Simulation summary

crystal; symmetry; system; functional; work function [eV]
Hf3SiN; -; (110)-oriented film, about 10 Å thick (on the ordered crystal's own axes), with Zr for the outermost Hf; vdW-DF2; 3.88
GaInYLa; P4mm, #99; (110) facet, 13.0 Å film; hybrid DFT (HSE06); 3.44
Ba5CaMg4; P4/mmm; (101) surface, 8.4 Å film; BEEF-vdW; 2.73
Ge2Te3; P-31m, #162; nanosheet, 4 layers; DFT-LDA; 5.20